When the (10-11) surface of Mn9Cu2Al5 (R-3m) is calculated with r2SCAN meta-GGA, the surface energy is 1.70 J/m2.